First-principles data

Q: What does HSE06 give for MgScAuCu in F-43m?
A: The E_f is -0.51 eV per atom.

Task: estimate the r2SCAN result for Nb3VZn2C2 in P3m1.
Answer: E_f -0.43 eV per atom

Q: What does HSE06 give for L21 ZrCu2In?
A: The E_f is -0.30 eV per atom.

Q: What does PBEsol give for Co3Al2Ga in P-3m1?
A: The E_f is -0.54 eV per atom.

Q: What does PBEsol give for YLiO2 in P63/mmc?
A: The E_f is -2.92 eV per atom.

Task: estimate the r2SCAN result for CdHg2ZnS4 in Amm2.
Answer: E_f -0.55 eV per atom

Task: estimate the vdW-DF result for ZrHf2S2Se4 in P3m1.
Answer: E_f -1.56 eV per atom

Q: What does r2SCAN give for Cs2MgTiTe4 in I-42m?
A: The E_f is -1.10 eV per atom.

Q: What does MS2 give for GaTaO4 in Cmmm?
A: The E_f is -2.53 eV per atom.

Task: estimate the BLYP result for TaNi2Si2 in I4/mmm.
Answer: E_f -0.30 eV per atom

Q: What does r²SCAN+D3(BJ) give for Sr2HgO2Br2 in C2/m?
A: The E_f is -2.28 eV per atom.

Task: estimate the PBEsol result for SrGaB2S5O in P1.
Answer: E_f -0.97 eV per atom

Task: estimate the r2SCAN result for Cs3Au2I in Immm.
Answer: E_f -0.83 eV per atom

Q: What does r²SCAN+rVV10 give for AuCoP in F-43m?
A: The E_f is 0.11 eV per atom.

Q: What does HSE06 give for LiZnPO4 in I-4?
A: The E_f is -2.31 eV per atom.

Task: estimate the AM05 result for Rb2Ag2SeTe in P-6m2.
Answer: E_f -0.63 eV per atom

Q: What does r2SCAN give for SrO2 in Immm?
A: The E_f is -2.08 eV per atom.
Experiment gives SrO2 (I4/mmm) a formation enthalpy of -633.4 kJ/mol, or -2.188 eV/atom (298 K).

Q: What does PBEsol give for Zr3V2Zn in P4/mmm (remark: not the ground state; doubtful)?
A: The E_f is 0.04 eV per atom.

Q: What does HSE06 give for Zr6AgIn in Pm-3?
A: The E_f is -0.12 eV per atom.

Task: estimate the PET-OMat-S (machine-learned potential) result for Ru3RhAu4 in C222.
Answer: E_f 0.35 eV per atom

Task: estimate the RPA@r²SCAN result for Ba2ZrTiO6 in Fm-3m.
Answer: E_f -3.48 eV per atom

Task: estimate the AM05 result for MoPd3 in Pmmn (remark: doubtful: it includes the strain energy of another functional's geometry).
Answer: E_f -0.10 eV per atom

Q: What does PET-OMat-S (machine-learned potential) give for AgMnInS3 in P1?
A: The E_f is -0.48 eV per atom.

Task: estimate the r2SCAN result for BaCdGa in P63/mmc.
Answer: E_f -0.39 eV per atom

Q: What does HSE06 give for KLaPbF6 in P3?
A: The E_f is -3.38 eV per atom.

Q: What does r2SCAN give for Ba2Zn2OSe2F2 in I4/mmm?
A: The E_f is -2.38 eV per atom.

Task: estimate the AM05 result for CsTlIn2I4 in P2/m.
Answer: E_f -0.95 eV per atom

Q: What does SevenNet-l3i5 (machine-learned potential) give for cubic spinel Zn2GeO4 in Fd-3m?
A: The E_f is -1.49 eV per atom.

Task: estimate the rSCAN result for LaAlSeS in Pm.
Answer: E_f -1.63 eV per atom

Task: estimate the r2SCAN result for Ni5PtB6 in Cm.
Answer: E_f -0.11 eV per atom

Task: estimate the r2SCAN result for Sn2Cd3Se2Te3 in R3m.
Answer: E_f -0.42 eV per atom

Task: estimate the PBEsol result for BaSeWO6 in P3.
Answer: E_f -2.04 eV per atom